Calculated properties

Q: What does DFT-r2SCAN give for LuOsGa₃ intermetallic (Pm-3m, No. 221)?
A: The heat of formation is -0.5 eV per atom.